Simulation summary

| Crystal | System | Theory | Remark | Standard-state Gibbs free energy change (25 °C) [kJ/mol] |
|---|---|---|---|---|
| aqueous conversion of [Ti(NO2)(OH)3(H2O)] (distorted octahedral, singlet, ligand bound by 2 O) to [TiO(NO2)(OH)(H2O)3] (octahedral, singlet, ligand bound by 1 O) | balanced by liquid water; ligand, in any protonation state: nitrite | PBE0-D3(BJ)/SMD//B3LYP-D4 with no outer waters | not checked against measurements | 24.3 |
| aqueous conversion of [CaCl(OH)(H2O)5] (distorted pentagonal bipyramidal, singlet) to [CaCl(OH)(H2O)3] (trigonal bipyramidal, singlet) | stoichiometry completed with H₂O(l) | ωB97M-V/SMD//B3LYP-D4 with no outer waters | not checked against measurements | 9.7 |